In₂ZrS₄Cl₂ [P-3m1, trigonal] by HSE06+D3 -> E_form -1.22 eV per atom
KLuHfSe₄ [P2/m, monoclinic] by r²SCAN -> E_form -1.81 eV per atom
Lu2O2Te [P-3m1] by r²SCAN -> E_form -3.08 eV per atom
LiClO4 [Pna21] by r²SCAN -> E_form -0.65 eV per atom [expt.: LiClO4 (Pnma): formation enthalpy = -380.7 kJ/mol (298 K)]
Ge₂TeSe [R3m, rhombohedral] by r2SCAN+rVV10 -> E_form -0.10 eV per atom
Ni₅GaP [P4/mmm, tetragonal] by r²SCAN -> E_form -0.45 eV per atom
La3PbH [Pm-3m] by GGA-PBEsol -> E_form -0.49 eV per atom
LaC₆ [R-3m, rhombohedral] by r²SCAN -> E_form -0.14 eV per atom
arsenic dioxide (AsO₂) [Pnma, orthorhombic] by HSE06 -> E_form -1.16 eV per atom [expt.: As2O4 (phase not stated): formation enthalpy = -800.1 kJ/mol (298 K)]
UHfC₂ [R-3m, rhombohedral] by r²SCAN -> E_form -0.66 eV per atom
Hf₂Nb₂C₃ [R-3m, rhombohedral] by r²SCAN -> E_form -0.86 eV per atom
Sr₂CoSeO₆ [Fm-3m, cubic] by r²SCAN -> E_form -1.90 eV per atom
MgTiCl₆ [R3, rhombohedral] by r2SCAN+rVV10 -> E_form -2.01 eV per atom
CsCd₂ [Pmmn, orthorhombic] by LDA -> E_form -0.05 eV per atom
TiTa3B4 [Pmm2] by r2SCAN+rVV10 -> E_form -0.92 eV per atom
RbFeZnAs₂ [I-4m2, tetragonal] by r²SCAN -> E_form -0.43 eV per atom